Rb6Ag3Cr3SeCl17 in P1
functional: DFT (PBEsol)
maximum local spin moment: 2.775 μ_B

NiC₄N₂H₈O₄ in C2/m
functional: vdW-DF2
magnetization M: 0.1 Bohr magnetons per atom

Mg₂Ni₃In in P6₃/mmc
functional: DFT (PBEsol)
ΔE_f: -0.2 eV per atom

ordered Hf₀.₅Zr₀.₅SnS₄ in C2/m, Br substitutional on S (next to 1 Hf, 1 Sn and 1 Zr), site fraction 1/32
functional: r2SCAN meta-GGA
a-axis length: 12.90 Å
unit-cell parameter b: 7.361 Å
lattice constant c: 7.372 Å
⟨d⟩ from the doped site to its 3 NNs: 2.903 Å
ΔV_atom/V_atom: 1.223 %

GaIn₂N₃ in Cc
functional: MACE-MPA-0+D3(BJ) (machine-learned potential)
ΔE_f: -0.2 eV per atom

PdAuIn₂ in Fm-3m, (110) face, 4.7 Å slab
functional: r2SCAN meta-GGA
average nearest-neighbor distance ⟨d_NN⟩: 2.881 Å
z_max − z_min of the slab's atomic positions: 2.505 Å
minimum interatomic distance: 2.870 Å

USbAsO₆ in Cm
functional: r2SCAN+D3(BJ)
volume per atom: 14 Å³/atom

Ca2WO5 in C2, (001) surface, 10.7 Å film
functional: r2SCAN meta-GGA
EA: 1.7 eV

double perovskite Ca₂NiWO₆, Pt substitutional on Ni, site fraction 1/4
functional: PBEsol+DMFT
maximum long-time d-shell magnetic moment in the paramagnetic phase: 1.869 μ_B
max. d-shell μ_inst: 1.909 μ_B

ZrS in P4/nmm, P substitutional on S, site fraction 1/16
functional: r2SCAN+rVV10
electronic DOS in a window of about ±0.4 eV centered on the Fermi energy: 0.559 states/eV per atom

BaZnGa in Pnma, (010) face, 9.7 Å slab
functional: vdW-DF2
electronic DOS in a window of about ±0.2 eV centered on the Fermi energy: 0.603 states/eV per atom

ordered In₀.₅Ga₀.₅P₀.₂₅As₀.₇₅ in C2, Ge substitutional on As (site 1 of 2), site fraction 1/12
functional: r2SCAN+SOC
substitution energy E_sub: 1.5 eV